1. self-trapped holes (a peroxide at charge +2) in amorphous In-Ga-Zn oxide (In:Ga:Zn = 1:4:1): DFT (r2SCAN) (remark: a learned potential made the glass; not checked against measurements, and a related check on crystals missed) standard deviation over sites at the top of the valence band of the transition level (+2/0) 0.23 eV, standard deviation over sites at the top of the valence band of the transition level above valence band (+2/0) 0.24 eV